Computed values

Sn6NiLu2 in Cmmm, #65 was studied in r²SCAN, where its stiffness matrix element C44 equals 39.4 GPa, its stiffness matrix element C55 equals 59.6 GPa and its stiffness matrix element C66 equals 44.3 GPa.

Sr3YCr2O8 in P1 was studied in r2SCAN+U, where its stiffness matrix element C24 equals 3.5 GPa, its stiffness matrix element C25 equals 0.5 GPa, its stiffness matrix element C26 equals -3.3 GPa, its stiffness matrix element C34 equals 0.0 GPa, its stiffness matrix element C35 equals -0.1 GPa and its stiffness matrix element C36 equals -5.3 GPa.

Within r²SCAN, Hf2VPd in P4/mmm is found to have a stiffness matrix element C11 of 191 GPa, a stiffness matrix element C12 of 98.1 GPa, a stiffness matrix element C13 of 116 GPa, a stiffness matrix element C33 of 204 GPa, a stiffness matrix element C44 of 58.3 GPa and a stiffness matrix element C66 of 50.6 GPa.

C7H8N2O3S in P-1, #2 was studied in r2SCAN+rVV10, where its stiffness matrix element C44 equals 9.6 GPa, its stiffness matrix element C55 equals 7.1 GPa, its stiffness matrix element C66 equals 9.4 GPa, its stiffness matrix element C14 equals 2.8 GPa, its stiffness matrix element C15 equals 2.3 GPa and its stiffness matrix element C16 equals -1.2 GPa.

Within r²SCAN, Rh3ScLa2Ge4 in P-4m2, #115 is found to have a stiffness matrix element C11 of 166 GPa, a stiffness matrix element C12 of 85.8 GPa, a stiffness matrix element C13 of 97.0 GPa, a stiffness matrix element C33 of 170 GPa, a stiffness matrix element C44 of 50.5 GPa and a stiffness matrix element C66 of 25.9 GPa.

AlAsO4 in C2221 was studied in r²SCAN, where its stiffness matrix element C44 equals 45.0 GPa, its stiffness matrix element C55 equals 44.7 GPa and its stiffness matrix element C66 equals 19.6 GPa.

Within r2SCAN+rVV10, C7H7NO6Zn in C2/c, #15 is found to have a stiffness matrix element C44 of 10.6 GPa, a stiffness matrix element C55 of 6.5 GPa, a stiffness matrix element C66 of 32.8 GPa, a stiffness matrix element C15 of -2.0 GPa, a stiffness matrix element C25 of 0.1 GPa and a stiffness matrix element C35 of 1.0 GPa.

Within r²SCAN, IrPdB in P21/m is found to have a stiffness matrix element C46 of 0.2 GPa.

Zn2AgSr8 in C2/m, #12 was studied in r²SCAN, where its stiffness matrix element C44 equals 12.0 GPa, its stiffness matrix element C55 equals 6.7 GPa, its stiffness matrix element C66 equals 13.1 GPa, its stiffness matrix element C15 equals -2.4 GPa, its stiffness matrix element C25 equals -0.3 GPa and its stiffness matrix element C35 equals -0.9 GPa.

CrZnSiO5 in P-1, #2 was studied in r2SCAN+U, where its stiffness matrix element C45 equals 15.5 GPa, its stiffness matrix element C46 equals 15.1 GPa and its stiffness matrix element C56 equals 8.7 GPa.

Within r²SCAN, RhCoFe4 in C2/m, #12 is found to have a stiffness matrix element C11 of 290 GPa, a stiffness matrix element C12 of 154 GPa, a stiffness matrix element C13 of 134 GPa, a stiffness matrix element C22 of 282 GPa, a stiffness matrix element C23 of 159 GPa and a stiffness matrix element C33 of 294 GPa.

Within r2SCAN+rVV10, Tb6Br7 in C2/m, #12 is found to have a stiffness matrix element C46 of -2.4 GPa.

Within r²SCAN, Ni2Pt in Cmcm is found to have a stiffness matrix element C11 of 296 GPa, a stiffness matrix element C12 of 186 GPa, a stiffness matrix element C13 of 190 GPa, a stiffness matrix element C22 of 321 GPa, a stiffness matrix element C23 of 184 GPa and a stiffness matrix element C33 of 326 GPa.

Ba2SnP2 in P21/c was studied in r2SCAN+rVV10, where its stiffness matrix element C44 equals 19.2 GPa, its stiffness matrix element C55 equals 20.9 GPa, its stiffness matrix element C66 equals 30.8 GPa, its stiffness matrix element C15 equals 2.3 GPa, its stiffness matrix element C25 equals -9.7 GPa and its stiffness matrix element C35 equals 13.7 GPa.

Within r²SCAN, Au4Y5La in P4/mmm, #123 is found to have a stiffness matrix element C11 of 112 GPa, a stiffness matrix element C12 of 48.9 GPa, a stiffness matrix element C13 of 41.3 GPa, a stiffness matrix element C33 of 85.7 GPa, a stiffness matrix element C44 of 31.3 GPa and a stiffness matrix element C66 of 28.0 GPa.

Within r²SCAN, Ba2Ag2F7 in C2/m is found to have a stiffness matrix element C46 of -9.9 GPa.

Within r²SCAN, Cu2ZnSiTeS3 in Cm is found to have a stiffness matrix element C44 of 48.1 GPa, a stiffness matrix element C55 of 46.5 GPa, a stiffness matrix element C66 of 21.8 GPa, a stiffness matrix element C15 of -0.5 GPa, a stiffness matrix element C25 of -2.3 GPa and a stiffness matrix element C35 of 0.4 GPa.

Ni2Ti3Si4 in C2/m, #12 was studied in r²SCAN, where its stiffness matrix element C44 equals 91.2 GPa, its stiffness matrix element C55 equals 64.0 GPa, its stiffness matrix element C66 equals 99.1 GPa, its stiffness matrix element C15 equals -45.4 GPa, its stiffness matrix element C25 equals 6.7 GPa and its stiffness matrix element C35 equals -14.9 GPa.

Within r²SCAN, wolframite-type InVO4 in P2/c (remark: elastically unstable) is found to have a stiffness matrix element C46 of -48.2 GPa.

C4H6N11NaO2 in C2/c was studied in r2SCAN+rVV10 (remark: elastically unstable), where its stiffness matrix element C46 equals -5.8 GPa.

Pd2MgCa8 in C2/m, #12 was studied in r²SCAN (remark: elastically unstable), where its stiffness matrix element C11 equals 42.4 GPa, its stiffness matrix element C12 equals 14.3 GPa, its stiffness matrix element C13 equals 22.6 GPa, its stiffness matrix element C22 equals 48.4 GPa, its stiffness matrix element C23 equals 16.5 GPa and its stiffness matrix element C33 equals 40.2 GPa.

Within r²SCAN, BiRh2Sb in P2_1/c, #14 is found to have a stiffness matrix element C46 of 3.1 GPa.

Within r²SCAN, SnZnIrCa in Cmc2_1, #36 is found to have a stiffness matrix element C11 of 148 GPa, a stiffness matrix element C12 of 43.2 GPa, a stiffness matrix element C13 of 80.0 GPa, a stiffness matrix element C22 of 92.7 GPa, a stiffness matrix element C23 of 39.2 GPa and a stiffness matrix element C33 of 89.6 GPa.

C6H6CoN8O4 in C2/c, #15 was studied in r2SCAN+rVV10, where its stiffness matrix element C11 equals 91.5 GPa, its stiffness matrix element C12 equals 22.5 GPa, its stiffness matrix element C13 equals 20.4 GPa, its stiffness matrix element C22 equals 25.7 GPa, its stiffness matrix element C23 equals 22.9 GPa and its stiffness matrix element C33 equals 68.1 GPa.

Within r2SCAN+rVV10, C3H5KO4 in P21/c is found to have a stiffness matrix element C46 of 0.4 GPa.

MnNbTi2 in P4/mmm, #123 was studied in r²SCAN, where its stiffness matrix element C11 equals 300 GPa, its stiffness matrix element C12 equals 96.7 GPa, its stiffness matrix element C13 equals 106 GPa, its stiffness matrix element C33 equals 218 GPa, its stiffness matrix element C44 equals 50.3 GPa and its stiffness matrix element C66 equals 28.0 GPa.

Within r²SCAN, YRh2B in Cmcm (remark: elastically unstable) is found to have a stiffness matrix element C44 of -4.4 GPa, a stiffness matrix element C55 of 104 GPa and a stiffness matrix element C66 of 11.6 GPa.

Within r2SCAN+rVV10, Nd2(C3H2O6)3·6H2O in R32, #155 is found to have a stiffness matrix element C11 of 64.1 GPa, a stiffness matrix element C12 of 39.9 GPa, a stiffness matrix element C13 of 30.2 GPa, a stiffness matrix element C33 of 42.7 GPa, a stiffness matrix element C44 of 25.3 GPa and a stiffness matrix element C14 of -8.0 GPa.

Ca3Sn2N2 in I4/mmm was studied in r²SCAN, where its stiffness matrix element C11 equals 115 GPa, its stiffness matrix element C12 equals 28.9 GPa, its stiffness matrix element C13 equals 42.1 GPa, its stiffness matrix element C33 equals 155 GPa, its stiffness matrix element C44 equals 49.6 GPa and its stiffness matrix element C66 equals 46.1 GPa.

Nb2La2O5S2 in I4/mmm, #139 was studied in r²SCAN, where its stiffness matrix element C11 equals 261 GPa, its stiffness matrix element C12 equals 102 GPa, its stiffness matrix element C13 equals 74.6 GPa, its stiffness matrix element C33 equals 182 GPa, its stiffness matrix element C44 equals 33.6 GPa and its stiffness matrix element C66 equals 78.2 GPa.

Within r2SCAN+U, CaFeSnP3O12 in R3c, #161 is found to have a stiffness matrix element C11 of 218 GPa, a stiffness matrix element C12 of 98.2 GPa, a stiffness matrix element C13 of 92.2 GPa, a stiffness matrix element C33 of 197 GPa, a stiffness matrix element C44 of 58.5 GPa and a stiffness matrix element C14 of -2.7 GPa.

Nb2ZrSi2 in P4/mbm, #127 was studied in r²SCAN, where its stiffness matrix element C11 equals 366 GPa, its stiffness matrix element C12 equals 89.6 GPa, its stiffness matrix element C13 equals 103 GPa, its stiffness matrix element C33 equals 304 GPa, its stiffness matrix element C44 equals 125 GPa and its stiffness matrix element C66 equals 114 GPa.